Computed values

interstitial O atom close to the interface between SiO2 and 4H-SiC(1-100), 4.7 Å into the amorphous SiO2 from interface 2, bonded to 1 O + 1 Si at charge 0, bonded to 2 Si at charge -2
functional: TASK
remark: one site in one model; shallow levels aren't counted
stable charge with the Fermi level at the VBM of 4H-SiC: 0.00 e
stable charge with the Fermi level at the CBM of 4H-SiC: -2 e

cubic Y2O3 in Ia-3, interstitial Mn
functional: r²SCAN with HSE06 band edges
remark: a lower state may be missing; an unsure finite-size correction; such peaks were too low in GaN
emission peak if radiative (electron capture at charge +3): 1.92 eV

Ni in Fm-3m
functional: r²SCAN on rescaled PBEsol geometries
remark: not checked against measurements
bulk ballistic conductance per area at 300 K (along [100]): 1.68 ×10¹⁵ S/m²

V2N in P-31m, Si_N, the lowest of the inequivalent sites
functional: r2SCAN
remark: not checked against measurements
solution energy (against bulk Si and N2): 5.55 eV

extra oxygen atom in an interstitial position near the boundary between Al2O3 (amorphous) and MoS2 (monolayer), 2.1 Å into the amorphous Al2O3 from interface 1, bonded to 1 Al + 1 O at charge +2, bonded to 2 Al + 1 H at charge -2
functional: HSE06+D3(BJ)
remark: one site in one model; the defect moves or rebonds away from this site; this method missed its lab check
effective correlation energy U (charge -1): -1.18 eV

MoN in Pnma, bound Br–vacancy pair, with the vacancy on the N site,, Br next to 6 Mo and 8 N
functional: r2SCAN
Bader charge of Br: -0.65 e
Bader volume of Br: 14.9 Å³

a-In–Ga–Zn–O with cation ratio In:Ga:Zn = 1:2:1, O atom (bonded to 1 In and 2 Ga; 3.39 Å from the defect) at interstitial H (charge -1; as a hydroxyl; nearest metals Zn at 2.5 Å, Zn at 2.5 Å, Ga at 2.6 Å, Ga at 2.6 Å and Ga at 2.9 Å)
functional: LAK on r²SCAN geometries
remark: such values missed their lab check; a learned potential made the glass; metals trap two of the electrons, and in HSE06 such forms are almost never as stable as charge +1; includes a lasting rearrangement of the glass
quadrupole coupling C_Q of ¹⁷O: 4.46 MHz

second intermediate in the aqueous cleavage of the Si-N bond of SiF2-NH in the ring SiF2NH(SiH2NH) (a cluster model of silicon nitride) by water (helped by H3PO4), 3 further explicit waters, etchant at 1 mol/L, associative path; at this point: adduct
functional: B3LYP-D4/C-PCM
Si-N distance (bond to the leaving group): 1.717 Å
Si-O distance (new bond): 1.664 Å
angle between the new bond and the bond to the leaving group: 123 degrees

gaseous GaCl2(Me-amd), name: dichloro(N,N'-dimethylacetamidinato)gallium
functional: G0W0@ωB97X-D3(BJ)//ωB97X-D3(BJ)
remark: not checked against measurements
binding energy of occupied level 14 (counted from the highest, with levels of like energy grouped): 16.4 eV
binding energy of occupied level 15 (counted from the highest, with levels of like energy grouped): 17.1 eV
binding energy of occupied level 16 (counted from the highest, with levels of like energy grouped): 17.3 eV
binding energy of occupied level 17 (counted from the highest, with levels of like energy grouped): 18.3 eV
binding energy of occupied level 18 (counted from the highest, with levels of like energy grouped): 21.9 eV
binding energy of occupied level 19 (counted from the highest, with levels of like energy grouped): 23.7 eV

substitutional Ru at the Si site 0.4 Å below the Sc-terminated ScSi(010) surface, axes c < a < b
functional: rev-vdW-DF2
height of Ru above the clean surface's top atoms: -0.37 Å
displacement of Ru from the lattice site: 0.02 Å
distance from Ru to the nearest Si: 2.48 Å
distance from Ru to the nearest Sc: 2.61 Å
Bader charge of Ru: -1.85 e
largest displacement of a host atom: 0.14 Å

interstitial H in amorphous In-Ga-Sn oxide (In:Ga:Sn = 4:1:1), 155-atom sample no. 4
functional: r2SCAN
remark: a learned potential made the glass; the activation energy is too high, to judge by measurements on In-Ga-Zn oxides
long-range migration barrier from the deepest site (charge +1): 1.49 eV

reaction Al(N(CH3)2)2(Me-amd)* → Al(N(CH3)2)(Me-amd)* + N(CH3)2* on Al-terminated Ni2Al3(10-11), Me-amd: N,N'-dimethylacetamidinate
functional: harmonic transition-state theory on RPBE//rev-vdW-DF2
remark: the barrier may be far too high, as the path may not begin at the reactant's lowest pose
log10 of the forward rate constant in s⁻¹ (200 °C): 11.7
log10 of the forward rate constant in s⁻¹ (300 °C): 12.4
log10 of the forward rate constant in s⁻¹ (400 °C): 12.8
log10 of the backward rate constant in s⁻¹ (300 °C, per site at unit coverages): 3.5
log10 of the reaction probability per collision from the gas (300 °C): -4.4

rutile SnO2 in P42/mnm, Co on Sn's site, charge -1, spin 2, about D2h symmetry, nucleus: Sn with 6 O at 2.03 to 2.09 Å, 3.68 Å from the atom with the most spin, mean of 4 alike
functional: HSE06
net spin on the atom (in its Voronoi cell): 0.002 electrons
net p spin on the atom (in its PAW sphere): 0.001 electrons
net d spin on the atom (in its PAW sphere): 0.002 electrons
net f spin on the atom (in its PAW sphere): 0.001 electrons

amorphous InGaZn4O7 with an amorphous HfO2 overlayer, O atom (bonded to 1 H at 0.97 Å and 2 Hf at 2.24 to 2.31 Å; bonded to the added H; 0.3 Å into the amorphous HfO2 from the interface) at an O vacancy with added 2 H (charge +4; 0.5 Å into the amorphous InGaZn4O7 from the interface) in a stack
functional: PBEsol ΔSCF on HSE06 geometries
remark: atoms' shifts narrowly missed their lab check; one small model of the interface; includes a wider rearrangement of the stack; an unsure alignment; atoms move off their sites; the passivant doesn't stay bonded at the defect; the defect has rebonded away from its first site
core-level O 1s binding-energy shift (relative to the same atom without the defect): 1.98 eV
initial-state part of the O 1s shift (relative to the same atom without the defect): 1.41 eV
final-state (screening) part of the O 1s shift (relative to the same atom without the defect): 0.57 eV

OH-terminated amorphous SiO2 (4.1 OH nm⁻²), band of the rock of CH2 bonded to C and N (mixed with the rock of CH3 bonded to C; 2 modes per cell) at the reacting site after the step O-H* + SiMe3(NEt2) → O-SiMe2(NEt2)* + CH4, 1.5 nm² cell
functional: r²SCAN+rVV10
remark: not checked against measurements; one small patch, and a learned potential made the glass; the product may have lower forms
infrared intensity (per cell, field normal to the surface): 3.4 km/mol

CoSi in P213, N atoms dispersed at random in the lattice interstices, 6.2 per 100 lattice sites, begun with parallel moments
functional: PBEsol
density: 6.58 g/cm³
volume change from the perfect crystal with as many sites (uncertain by 0.5 points or more): 6.1 %

the aqueous cleavage of the Si-N bond of Si(NH2)(OH)2-NH2 (a cluster model of silicon nitride) by F⁻ with NH4⁺, 3 further explicit waters, etchant at 1 mol/L, its parts already together, associative path
functional: ωB97M-V/C-PCM//B3LYP-D4
remark: this method missed its lab check
Gibbs energy of the reactant complex relative to the separated reactants (25 °C): 24.9 kJ/mol
Gibbs energy of the first transition state relative to the separated reactants (Si-F forms, 25 °C): 47.2 kJ/mol
Gibbs energy of the first intermediate relative to the separated reactants (adduct, 25 °C): 29.5 kJ/mol
Gibbs energy of the second intermediate relative to the separated reactants (adduct, 25 °C): -20.5 kJ/mol
Gibbs energy of the third transition state relative to the separated reactants (Si-N breaks, 25 °C): -1.9 kJ/mol
Gibbs energy of the product complex relative to the separated reactants (25 °C): -57.6 kJ/mol

amorphous In-Ga oxide (In:Ga = 1:1), O atom (bonded to 3 Ga; 2.87 Å from the defect) at interstitial H (charge -1; as a hydroxyl; nearest metals Ga at 2.5 Å, In at 2.5 Å, In at 2.7 Å, In at 2.7 Å and In at 2.8 Å)
functional: r2SCAN
remark: such values missed their lab check; a learned potential made the glass; it may ionize in a larger cell; metals trap two of the electrons, and in HSE06 such forms are almost never as stable as charge +1; includes a lasting rearrangement of the glass
quadrupole coupling C_Q of ¹⁷O: 5.24 MHz
field-gradient asymmetry η: 0.48

orthorhombic perovskite PbZrO3 in Pbam, Er on Pb's site, on the 4h site with 8 O neighbours at a mean 2.73 Å
functional: r²SCAN with HSE06 band edges
remark: such peaks were too low in GaN; this method missed its lab check on levels
emission peak if radiative (hole capture at charge -1): 2.43 eV

indium gallium oxide (amorphous, 1 In per 5 Ga), Ga atom (with a share of the trapped electrons; neighbours O at 1.92, 1.92 and 1.92 Å; H at 1.83 Å; nearest metal Ga at 2.45 Å; 1.28 Å from the defect) at an O vacancy holding one H (charge -1; as H on metal; the missing O was bonded to 1 In and 2 Ga; nearest metals Ga at 1.3 Å, Ga at 1.8 Å, In at 2.4 Å, Ga at 3.1 Å and Ga at 3.6 Å)
functional: r²SCAN ΔSCF
remark: not checked against measurements; a learned potential made the glass; the structure isn't a minimum in HSE06; it may ionize in a larger cell; metals trap two of the electrons, and in HSE06 such forms are almost never as stable as charge +1; without the cell's charged background, about 0.2 eV higher per unit of positive charge
core-level Ga 2p binding-energy shift (relative to its element's mean in the defect-free film): -1.35 eV

regular As-As bond with added NH near the interface of Al2O3 on As-terminated GaAs(001), 1.0 Å into the GaAs from interface 1, the upper As-terminated (001) face of GaAs against Al2O3
functional: TASK
remark: one site in one model; a lower structure may be missing; the passivant doesn't stay bonded at the defect; includes a wider rearrangement of the stack; the same calculation in HSE06 missed its lab check
transition level above valence band of GaAs (-1/-2): 0.06 eV

amorphous In-Zn oxide (In:Zn = 1:3), O atom (bonded to 3 In and 1 Zn at 2.08 to 2.23 Å), defect-free, quenched sample 6
functional: r2SCAN
remark: such values missed their lab check; a learned potential made the glass
quadrupole coupling C_Q of ¹⁷O: -2.01 MHz
field-gradient asymmetry η: 0.19

gaseous Si(CH2Ph)(OMe)3, name: (benzyl)trimethoxysilane
functional: G0W0@ωB97X-D3(BJ)//ωB97X-D3(BJ)
binding energy of occupied level 13 (counted from the highest, with levels of like energy grouped): 15.4 eV
binding energy of occupied level 14 (counted from the highest, with levels of like energy grouped): 15.5 eV
binding energy of occupied level 15 (counted from the highest, with levels of like energy grouped): 15.9 eV
binding energy of occupied level 16 (counted from the highest, with levels of like energy grouped): 16.5 eV
binding energy of occupied level 17 (counted from the highest, with levels of like energy grouped): 17.0 eV
binding energy of occupied level 18 (counted from the highest, with levels of like energy grouped): 17.8 eV

an O vacancy with added N near the interface of amorphous HfO2 on amorphous SiO2, 5.5 Å into the amorphous HfO2 from interface 1
functional: TASK
remark: one site in one model; shallow levels aren't counted; the passivant doesn't stay bonded at the defect; the defect moves or rebonds away from this site; includes a wider rearrangement of the stack; a more oxidized form may be more stable
stable charge with the Fermi level at the VBM of amorphous HfO2: 5 e
stable charge with the Fermi level at the CBM of amorphous HfO2: -1 e

otherwise bare GaAs(110), reaction C(CH3)3* → H* + CH2C(CH3)2(g) (β-hydride elimination; the group's β H atom goes to the Ga atom that bore the alkyl) at two bonded surface atoms (Ga-C(CH3)3 and bare As), 1.35 nm² cell
functional: rev-vdW-DF2//r²SCAN+rVV10
remark: not checked against measurements; a higher saddle may lie on the way; a lower path may exist; the saddle covers only a later part of the step; the saddle covers only part of the step; the surface rearranged as it relaxed
reverse barrier (from the adsorbed products): 0.33 eV

Ti5/Pt(111), lowest form found, unreacted with the surface
functional: RPBE
remark: the same calculation in r2SCAN+rVV10 missed its lab check; a larger cell may hold a lower, longer shape
binding energy per atom against isolated adatoms (positive if bound): -0.83 eV
energy per atom relative to the bulk metal: -0.68 eV
binding energy per atom against free atoms (positive if bound): 5.49 eV

the reactant complex of the gas-phase protolysis TiCl4 + CH3C(O)OH → Ti(CH3C(O)O)Cl3 + HCl, singlet
functional: ωB97X-D3(BJ)
entropy at 298 K and 1 bar relative to the separated reactants: -151.8 J/(mol K)
total Hirshfeld charge on the first reactant's atoms: -0.19 e

O vacancy close to the GaN(0001)/Al2SiO5 interface, 1.1 Å into the amorphous Al2SiO5 from interface 2, the N face, (000-1), of GaN against Al2SiO5, total charge 0, reaction: among the atoms of the O vacancy + H2, a step that breaks Al-Si and H-H and forms Al-H, Al-H, Al-H, O-Si and Si-H
functional: RPBE + transition-state theory with a kT/h prefactor
remark: one path at one site in one model; a more direct path may be much lower; not checked against measurements
log10 of the zero-point-corrected forward rate per second (at 125 °C): -9.2
log10 of the zero-point-corrected forward rate per second (at 400 °C): 0.1
log10 of the zero-point-corrected reverse rate per second (at 125 °C): -9.1
log10 of the zero-point-corrected reverse rate per second (at 400 °C): 0.1

interstitial H atom close to the interface between Al2O3 and 4H-SiC(0001), 4.6 Å into the amorphous Al2O3 from interface 2, the C face, (000-1), of 4H-SiC against Al2O3, bonded to 1 O at charge +1, bonded to 1 O at charge -1
functional: HSE06
remark: one site in one model; involves a charge that breaks a bond of the interface's own; the H stays a proton, with its electrons on the stack's own atoms; its depth differs with its charge
net spin moment (charge state -1): 0.00 μB
length of the H atom's shortest bond, to O (charge state -1): 1.009 Å
intrinsic atomic orbital (IAO) charge of the H atom (charge state -1): 0.39 e

ferroelectric orthorhombic HfO2, Zr_Hf-Ti_Hf complex, charge +1, spin 1/2, about C1 symmetry, nucleus: O with 3 Hf at 2.05 to 2.15 Å, 2.71 Å from the atom with the most spin
functional: HSE06
remark: a lower, rearranged state exists; the electron may be partly the host's own
principal ¹⁷O hyperfine value (smallest in size): 0.50 MHz
principal ¹⁷O hyperfine value (middle in size): 0.71 MHz
principal ¹⁷O hyperfine value (largest in size): -18.8 MHz
core-polarization part of the isotropic ¹⁷O hyperfine coupling: 5.33 MHz

clean (100) surface of germanium with p(2×2) ordering of buckled dimers, surface Ge atom (bonded to 3 Ge, and to Cl of the adsorbate; 0.7 Å below the adsorbate-free surface's top heavy atom) beside intact adsorbed TaCl5, coverage 0.78 per nm²
functional: PBEsol ΔSCF on r²SCAN+rVV10 geometries
remark: its lab check passed, but had no case like this; a 3p hole stands in for the 3d one
core-level Ge 3d5/2 binding energy (from the vacuum level of the adsorbate-free surface, calibrated to one measured line): 34.13 eV
core-level Ge 3d5/2 binding-energy shift (relative to the substrate's own line): 0.30 eV

zinc blende GaSb in F-43m, H_i-V_Sb complex, charge 0, Cs symmetry, local vibrational mode: the 3rd highest of 3, a bend or wag of H across its bond to Ga
functional: r2SCAN
share of the mode's kinetic energy (on the defect's H): 0.98
angle of the motion from a ⟨111⟩ direction (for the defect's H): 19 degrees